Simulation summary

## Lu₃Au₃Bi₄ in I4̄3d, cubic
HSE06 results
a-axis lattice thermal conductivity at 300 K (BTE, HSE06): 0.89 W m⁻¹ K⁻¹
b-axis lattice thermal conductivity at 300 K (HSE06, phonon BTE): 0.89 W m⁻¹ K⁻¹
lattice thermal cond. κ_latt ∥ c (T = 300 K, HSE06, Boltzmann eq.): 0.89 W m⁻¹ K⁻¹
phonon MFP at 50% of cumulative κL at 300 K from the HSE06 Boltzmann transport equation: 30.6 nm
mean lattice contribution to the thermal conductivity at 300 K with all elements monoisotopic (Boltzmann equation, HSE06): 0.89 W m⁻¹ K⁻¹
Γ_4ph/Γ_total of heat-carrying modes (300 K, BTE, HSE06): 6.4 %

## CuPt-ordered Ga₀.₅Al₀.₅As
HSE06 results
calculated Eg^dir: 1.69 eV
calculated Eg^SOC: 1.57 eV
ρ: 4.46 g cm⁻³
energy relative to competing phases: 3 meV/atom

## (001)-oriented ScTiN₂ surface in I4₁/amd, tetragonal
r2SCAN results
surface energy γ: 1.44 J/m²

## (101̄4)-oriented La₄SiO₂ surface in R3̄m, rhombohedral
r2SCAN+rVV10 results
work function Φ: 3.18 eV

## ordered Sr₀.₅Ca₀.₅TiO₃ in Cmcm, orthorhombic
HSE06 results
calculated Eg^dir: 3.61 eV
calculated Eg^SOC: 3.59 eV
ρ: 4.63 g cm⁻³
energy relative to competing phases: 14 meV/atom

## Li₂Sr₃Nb₄O₁₃ in I4/mmm, tetragonal
r2SCAN results
difference in reflectivity between polarization directions at a wavelength of 633 nm: 2 points
⟨ε2^inter⟩ (λ = 800–2500 nm): 6.0
spectrally averaged (700–1350 nm) volume-normalised absorption of a small nanosphere in water: 35.0 μm² per μm³
spectrally averaged (400–700 nm) volume-normalised absorption of a small nanosphere in water: 0.8 μm² per μm³

## langasite-type STGS
r2SCANh results
formation energy per atom: -2.95 eV per atom

## ordered FeGa₀.₂₅Al₀.₇₅ in Pmmm, orthorhombic
r2SCAN results
G: 80 GPa
Young's modulus of elasticity: 202 GPa